DFT-LDA gives a CuInP2S6-type monolayer of CuBiP2Se6 in its polar form (the polar form is taken with its dipole pointing up, in an applied vertical field D/ε0, positive upward, atoms held fixed, steps are vacuum above minus below, without the applied field's own drop) (remark: not checked against measurements) a potential step at an applied field of 2 V/nm of 1452.7 mV.